First-principles data

(10-14)-oriented ScInO surface [R-3m, no. 166] by r2SCAN meta-GGA => work function Φ 3.43 eV
(20-1)-oriented Ta5Nb4Ni28 surface [C2/m, no. 12], non-spin-polarized by r2SCAN meta-GGA => work function Φ 4.16 eV
(10-12)-oriented Li2PtSi3 surface [P63/mmc, no. 194] by r2SCAN meta-GGA => work function Φ 4.05 eV
TiTa2Re2 [I4/mmm], (107) surface by DFT (PBEsol) => work function Φ 4.56 eV
(010)-oriented In4Bi3 surface [Cmcm, no. 63] by r²SCAN+rVV10 => work function Φ 4.24 eV
(102)-oriented ThSn2N surface [P4/nmm, no. 129] by r²SCAN+rVV10 => work function Φ 3.70 eV
ReRuOs [P21/m], (001) surface by r2SCAN meta-GGA => work function Φ 4.79 eV
(230)-oriented Sc2BiTe surface [Pbcm, no. 57] by r²SCAN+rVV10 => work function Φ 3.82 eV
(112)-oriented Li4CuZnGe2 surface [P-4m2, no. 115] by r²SCAN+rVV10 => work function Φ 3.34 eV
Zr (zirconium) [R-3m, no. 166], (11-23)-oriented surface by r²SCAN+D4 => work function Φ 3.27 eV; vs observed: Zr (α, P63/mmc): work function 4.05 eV
(013)-oriented BaCu3AuTe2 surface [P21/m, no. 11] by r2SCAN meta-GGA => work function Φ 3.79 eV
Mg2PbN [R-3m], (01-12) surface by r2SCAN meta-GGA => work function Φ 4.00 eV
(331)-oriented ErMgHg2 surface [Fm-3m, no. 225] by r2SCAN meta-GGA => work function Φ 3.87 eV
(0001)-oriented Na3Mn6Ga2As6Te2 surface [P-3m1, no. 164] by r2SCAN meta-GGA => work function Φ 2.98 eV
(10-1)-oriented Ti6C5 surface [C2/m, no. 12] by r2SCAN meta-GGA => work function Φ 3.93 eV
(11-20)-oriented Ti5RhSb3 surface [P63/mcm, no. 193] by DFT (PBEsol) => work function Φ 3.78 eV
(010)-oriented ErWB4 surface [Cmmm, no. 65] by r2SCAN meta-GGA => work function Φ 3.61 eV
(112)-oriented Au2Zn3 surface [I4/mmm, no. 139] by r2SCAN meta-GGA => work function Φ 4.40 eV
(102)-oriented HfCuSi2 surface [P4/nmm, no. 129] by DFT (PBEsol) => work function Φ 4.48 eV
(110)-oriented LiHf3N4 surface [Pm-3m, no. 221] by r2SCAN meta-GGA => work function Φ 2.80 eV
FeZn3 [P63/mmc], (0001) surface by r2SCAN meta-GGA => work function Φ 4.47 eV
(0001)-oriented Li5Ni2Si2 surface [P-3m1, no. 164] by r2SCAN meta-GGA => work function Φ 2.74 eV
La2NiP2 [P63/mmc], (11-28) surface, no spin by r2SCAN meta-GGA => work function Φ 3.08 eV
Li2Ti5N6 [R-3m], (0001) surface by DFT (PBEsol) => work function Φ 2.58 eV